First-principles data

LaYP2 in R-3m, No. 166 was studied in HSE (remark: doubtful: it includes the strain energy of another functional's geometry), where its formation enthalpy equals -1.8 eV atom⁻¹.

A neutral Pd vacancy in Mg4Pd3 in R-3 (28-atom cell) was studied in WC (remark: doubtful), where its DOS within ~0.4 eV of EF equals 0.392 states/eV per atom.

Within DFT-LDA, a neutral N interstitial in Sr5Pd2Ag in Fmmm (32-atom cell) is found to have a DOS within ~0.4 eV of EF of 0.549 states/eV per atom.

Within DSH, neutral Ca(i) in Sr2CaP4 in Cc, No. 9 (28-atom cell) is found to have a calculated largest eigenvalue gap in the neighborhood of the Fermi level of 0.958 eV and a calculated E_gap (HOMO-LUMO) of 0.958 eV.

A (100) film of Cu8Al (about 8 Å thick ({110} on the underlying cubic axes), with Co for the outermost Cu) was studied in r²SCAN, where its DOS within ~0.2 eV of EF equals 0.517 states/eV per atom, its near-EF spin polarization equals -49.71 % and its largest local magnetic moment (spin contribution) equals 2.138 Bohr magnetons.

Within r²SCAN, V3Se2S2 in Cm, No. 8 is found to have an average distance from Se to its 4 nearest neighbors of 2.518 angstrom and an average distance from S to its 4 nearest neighbors of 2.418 angstrom.

Fe substituting for Pd in MoSi2-type Ti2Pd in I4/mmm (1 in 9) was studied in r²SCAN, where its DOS within ~0.4 eV of EF equals 0.712 states/eV per atom.

The (010) surface of RaN2 in C2/c (4.5 Å film) was studied in r²SCAN, where its vacuum work function equals 1.3 eV.

Ta2Pt in I4/mcm was studied in r²SCAN, where its elastic stiffness coefficient c33 equals 509.0 GPa, its elastic stiffness coefficient c44 equals 117.4 GPa, its ν (Hill average) equals 0.304, its longitudinal wave speed cL in a polycrystal equals 4.784 km/s, its polycrystalline shear wave velocity equals 2.540 km/s and its Debye temperature derived from elastic moduli equals 325.1 K.

the Sc2CuSe (001) surface in Cmcm, No. 63 (11.6 Å film) was studied in HSE, where its vacuum work function equals 3.2 eV.

the Ru2Rh2NiAl5 (110) surface in P4mm, No. 99 (6.3 Å film) was studied in GGA-PBEsol, where its vacuum work function equals 4.9 eV.

Within r²SCAN, the Ba2RuO2Se2 (010) surface in C2/m, No. 12 (8.0 Å film) is found to have an electron affinity (EA) of 3.0 eV.

Sr(Cd) in NaCl-type cadmium(II) sulfide (1 in 16) was studied in GGA-PBEsol, where its lattice parameter a equals 5.434 angstrom, its mean dopant–neighbour distance over the 6 closest atoms equals 2.850 angstrom and its atomic volume change ΔΩ/Ω0 equals 2.075 %.

NbB3 in C2/c, No. 15 was studied in r2SCAN+rVV10+SOC (remark: doubtful: it includes the strain energy of another functional's geometry), where its formation enthalpy equals -0.5 eV atom⁻¹.

Ag2Ge4As3P3 in P1, No. 1 was studied in GGA-PBEsol, where its mixing energy relative to AgGe2P3 and AgGe2As3 in the Cc structure equals 13.73 meV atom⁻¹.

A neutral H vacancy in Ni2H in P-3m1 (27-atom cell) was studied in DFT-LDA, where its DOS within ~0.4 eV of EF equals 1.463 states/eV per atom, its near-EF spin polarization equals -22.52 %, its total spin magnetic moment of the cell equals 3.8 Bohr magnetons and its largest local magnetic moment (spin contribution) equals 0.280 Bohr magnetons.